Calculations on a Ga atom (neighbours O at 1.80, 1.84 and 1.93 Å; H at 1.65 Å; nearest metal Zn at 3.05 Å; 1.65 Å from the defect) at an O vacancy holding one H (charge +1; as H on metal; the missing O was bonded to 1 In, 1 Ga and 2 Zn; nearest metals Ga at 1.9 Å, Zn at 2.1 Å, Zn at 2.5 Å, In at 2.6 Å and Ga at 3.5 Å) in amorphous InGaZnO₄ quenched at 3 K/ps with r2SCAN ΔSCF (remark: not checked against measurements; a learned potential made the glass; without the cell's charged background, about 0.2 eV higher per unit of positive charge) yield a ΔEB(Ga 2p) with respect to the pristine-film Ga average of -0.04 eV.